First-principles data

Formula	Space group	System	Functional	Result
MoSeTe	-	sheet	HSE06@PBE	computed lowest direct band-gap energy E$_{dir}$ 1.691 eV
Zn$_4$Cd$_3$SSe$_6$	Cm	-	SCAN	computed lowest direct band-gap energy E$_{dir}$ 1.281 eV
AlKSe$_2$	I$\bar{4}$2d	-	DD-r2SCANH	computed lowest direct band-gap energy E$_{dir}$ 4.574 eV
CsO$_2$Cl	Cmcm	ε$_{biax}$ = +3% in the (100) plane	r2SCAN0	computed lowest direct band-gap energy E$_{dir}$ 5.410 eV
KInO2	R-3m	on the lattice of AgInO2	optPBE-vdW	computed lowest direct band-gap energy E$_{dir}$ 1.200 eV
Tl2PbBr4	C2/m	-1.2% uniaxial strain along [100]	HSE06	computed lowest direct band-gap energy E$_{dir}$ 2.968 eV; strain energy per atom 0.103 meV atom⁻¹; tension-positive uniaxial stress -0.061 GPa
C9H4IN3S2	P21/c	-	PBEsol0	computed lowest direct band-gap energy E$_{dir}$ 3.233 eV
NbAlPb$_2$O$_6$	Fm$\bar{3}$m	-	DD-r2SCANH	computed lowest direct band-gap energy E$_{dir}$ 4.115 eV